Calculated properties

Q: What does r²SCAN+rVV10 give for OH adsorbed on GaN(0001) with 3/4 of the surface Ga atoms capped by H (coverage 0.95 per nm², reacted: OH2 (with H from the surface, on Ga)) (remark: not checked against measurements; the slab has an unscreened polarization field; other products may be lower)?
A: The E_ads for reactive adsorption from the gas phase (negative if exothermic) is -3.10 eV.

Q: What does ωB97M-V//r²SCAN+rVV10 give for SiH(NMe2)3 adsorbed on Ge(100)-(2×1), with one OH and one H on each dimer, and every OH on the same side of the row (coverage 0.78 per nm², reacted: SiC6H20N3O (with OH from the surface, unbound), 1 Si-H bond opened and 1 N-H bond formed) (remark: not checked against measurements; other products may be lower)?
A: The E_ads for reactive adsorption from the gas phase (negative if exothermic) is -1.43 eV.

Q: What does rev-vdW-DF2//r²SCAN+rVV10 give for atomic N on the α-cristobalite SiO2(101) surface carrying 4.9 OCH3 per nm² (coverage 0.61 per nm², reacted: NH2 (with H2 from the surface, on C)) (remark: not checked against measurements; other products may be lower)?
A: The E_ads for reactive adsorption from the gas phase (negative if exothermic) is -3.62 eV.

Q: What does HSE06-D3//r²SCAN+rVV10 give for SiMe3Cl adsorbed on bare Si(111), with adatoms and rest atoms (2×2) (coverage 0.65 per nm², reacted: split into SiC3H9 (on Si) and Cl (on Si), 1 Si-Cl bond opened) (remark: the same calculation in r2SCAN+rVV10 missed its lab check; other products may be lower)?
A: The E_ads for reactive adsorption from the gas phase (negative if exothermic) is -2.35 eV.

Task: estimate the rev-vdW-DF2//r²SCAN+rVV10 result for BCl3 on AlN(10-10) (F on every top Al, H on every top N, one each) (coverage 1.08 per nm², reacted: split into BFCl2 (with F from the surface, unbound) and Cl (on Al), 1 B-Cl bond opened) (remark: not checked against measurements; other products may be lower).
Answer: E_ads for reactive adsorption from the gas phase (negative if exothermic) -0.63 eV

Q: What does r²SCAN+rVV10 give for N2H4 on the clean TiN(111) surface, Ti-terminated (coverage 1.08 per nm², reacted: split into 2 × NH2 (on Ti), 1 N-N bond opened) (remark: this method missed its lab check; the slab's magnetism is unchecked; the slab's magnetism is probably much exaggerated; other products may be lower)?
A: The E_ads for reactive adsorption from the gas phase (negative if exothermic) is -5.88 eV.

Task: estimate the rev-vdW-DF2//r²SCAN+rVV10 result for XeF2 adsorbed on amorphous HfO2 with 6.7 F per nm² (coverage 0.84 per nm², reacted: split into Xe (unbound) and 2 × F (on Hf), 2 Xe-F bonds opened) (remark: not checked against measurements; one small patch, and a learned potential made the glass; the surface is metastable, as it has a lower form; other products may be lower).
Answer: E_ads for reactive adsorption from the gas phase (negative if exothermic) -2.03 eV

Q: What does RPBE-D3//r²SCAN+rVV10 give for SiH3(NiPr2) on the bare (111) surface of bixbyite In2O3 (coverage 0.56 per nm², reacted: its Si on 1 O, rearranged, and in the adsorbate 1 Si-H bond opened and 1 N-H bond formed, and in the surface 1 In-O bond opened) (remark: not checked against measurements; electrons probably enter the slab's conduction band, so it's sensitive to the cell and method; other products may be lower)?
A: The E_ads for reactive adsorption from the gas phase (negative if exothermic) is -3.08 eV.